DFT results

| formula | symmetry | case | method | result |
|---|---|---|---|---|
| AgC6F5 | Cmcm | (310) surface, ending in F (out of C2F2) over F (out of C2F2), C, CF (out of C2F), F, C (out of C2F), F, C2F (out of C2F2), C, 2 Ag, C, C2F (out of C2F2) and C | r2SCAN+rVV10 | surface formation energy 0.17 J/m^2 |
| Zn3(AsO4)2 | P21/c | (010) surface, ending in half a plane of Zn over O, from the bulk band edges | r²SCAN | electron affinity χ 4.38 eV |
| Rh2B | Pnma | (112) surface, ending in B over B and Rh | r²SCAN | outward displacement of the outermost B atoms relative to the slab centre -0.46 Å |
| Co-Ni compound Co4Ni3 | Immm | (001) surface, terminated by a half-occupied layer of Ni, with Co, Ni, Co and Co beneath | r²SCAN | mean tensile surface stress (τ_11 + τ_22)/2 1.5 N/m |